Q: What does HSE give for a Mn_i center in wurtzite AlN (P63mc) (charge +1)?
A: The on-site force constant of Mn along the softest direction is 19.4 eV/Å², the intermediate principal value of the onsite force-constant tensor Φii of the manganese atom is 32.3 eV/Å² and the maximum principal value of the onsite force-constant tensor Φii of the manganese atom is 32.3 eV/Å².

Q: What does HSE give for a substitutional Mn atom in diamond (C) (charge state +1, 2 unpaired electrons) (remark: from a small supercell, whose images affect the defect strongly)?
A: The Mn self-force constant (same in all directions) is 35.6 eV/Å².